{"compound": "bare Mo(110)", "system": "surface Mo atom (bonded to 10 Mo, and to O and 2 N of the adsorbate; level with the adsorbate-free surface's top heavy atom) beside intact adsorbed N2O, coverage 0.89 per nm²", "method": "r²SCAN on r²SCAN+rVV10 geometries", "remark": "at best metastable, as a reacted form is lower", "initial-state Bader charge of Mo (no core hole) [e]": 0.55, "Bader atomic charge q(Mo) in the core-hole final state, hole charge counted [e]": 0.10}